With RPBE, we obtain for MoSi₂ (I4/mmm) (C11b structure, under a constant hydrostatic pressure of 4 GPa, in tension along [100], other stresses relaxed, stress and strain counted from the hydrostatic state) (remark: not checked against measurements; in r2SCAN an instability sets in before the peak) an ideal tensile strength (first maximum of the true stress) of 36.2 GPa and an ε_eng at peak tensile stress of 15 %.
Calculations on a Ga atom (bonded to 4 O; 3.71 Å from the defect) at interstitial H (charge -1; as H on metal; nearest metals Ga at 1.8 Å, In at 2.0 Å, Ga at 2.8 Å, Ga at 3.0 Å and Ga at 3.2 Å) in a-In–Ga–Zn–O with cation ratio In:Ga:Zn = 2:3:1 with DFT-r2SCAN (remark: not checked against measurements; a learned potential made the glass; usually not the lowest form at this charge; without the cell's charged background, about 0.2 eV higher per unit of positive charge; with the core hole its sign may differ) yield an initial-state Ga 1s core-level shift (CLS) from the mean Ga binding energy in the defect-free film of -0.56 eV and a change in the atom's initial-state Ga 1s binding energy on introducing the defect of 0.01 eV.
Calculations on ZrO₂ in the polar orthorhombic Pca2_1 structure with Sc replacing 6.25% of the cations and O vacancies on 1.56% (compensating) and 1.56% (uncompensated) of the O sites (stress-free, one quasi-random Zr30Sc2O62 cell, lowest unconstrained path found for polarization reversal in 32 formula units) with r2SCAN+rVV10 yield a volume per cation site at the transition state of 33.79 Å^3 and a calculated E_gap (at the transition state) of 1.64 eV.
With B2GP-PLYP-D3(BJ)//ωB97X-D3(BJ), we obtain for the gas-phase dissociative ionization e⁻ + tBuNHNH2 → (CH3)3CNNH2⁺ + H + 2 e⁻ (parent molecule: tert-butylhydrazine) (remark: this method's mean absolute error is over its lab check's limit) a thermochemical threshold Eth(0 K) of 9.84 eV.